Computed values

1. amorphous indium gallium zinc oxide with an atomic ratio of In:Ga:Zn = 10:1:1, O atom (bonded to 2 In and 2 Zn at 1.98 to 2.14 Å), pristine, quenched model 4: HSE06 on r2SCAN geometries (remark: such values missed their lab check; a learned potential made the glass) quadrupole coupling C_Q of ¹⁷O -1.82 MHz
2. the gas-phase dissociative electron attachment e⁻ + SiHCl2 → SiHCl⁻ + Cl: ωB97M-V//ωB97X-D3(BJ) (remark: not checked against measurements) thermochemical threshold energy at 0 K 2.20 eV